Calculated properties

monoclinic CuAu8Ge2 in C2/m, neutral Cu antisite on the Ge site, 33-atom cell, chemical potentials of the pure elements by HSE06 (remark: doubtful: it includes the strain energy of another functional's geometry) → energy of formation -0.47 eV
trigonal Cd6S2SeTe3 in P3m1, neutral Te antisite on the Cd site (site 2 of 6), 36-atom cell, chemical potentials of the pure elements by PET-MAD-S 1.6 (machine-learned potential) → energy of formation 3.10 eV